DFT results

## α2-trititanium aluminide(0001), t_film = 9.2 Å
DFT-LDA results
work function: 4.5 eV

## Ni2GeSi(010) (space group Pmc21), t_film = 5.6 Å
DFT (PBE) results
work function: 4.2 eV

## TaNbN2(010) (space group Imm2), t_film = 8.6 Å
r2SCAN meta-GGA results
work function: 4.8 eV

## Pt2GeSi(100) (space group Pmma), t_film = 9.8 Å
r2SCAN meta-GGA results
remark: doubtful
work function: 4.9 eV

## MnP-type nickel monogermanide(100), t_film = 10.6 Å
DFT (PBEsol) results
work function: 4.7 eV

## CoP (space group Pnma), (001) surface, 8.2 Å film
DFT (PBE) results
work function: 4.8 eV

## HfTa3(010) (space group Cmmm), t_film = 4.7 Å
DFT (PBEsol) results
work function: 4.6 eV

## Nb3Cl8 (triniobium octachloride) (space group P-3m1), 2D sheet, number of layers: 1
DFT-LDA results
work function: 4.9 eV

## Ti (titanium) (space group P6/mmm), (11-20) slab, t_film = 11.3 Å
DFT (PBE) results
work function: 4.4 eV
experiment: Ti (P63/mmc): work function 4.1 eV (approximate value, photoelectric threshold)

## CaSb2 (calcium diantimonide), (010) slab, approximately 9 Å thick, with Eu on the outermost Ca sites
PBE+U results
work function: 3.7 eV

## ScTaC2(11-20) (space group R-3m), t_film = 9.5 Å
DFT-LDA results
work function: 4.0 eV

## CaPd2As2(100) (space group I4/mmm), t_film = 6.4 Å
DFT (PBEsol) results
remark: doubtful
work function: 4.1 eV